{"compound": "In4Se3S3", "space_group": "Cm", "method": "r2SCAN+D3(BJ)-ATM", "formation energy referenced to the Cm phases of In₂S₃ and In₂Se₃ [meV atom⁻¹]": 6.182}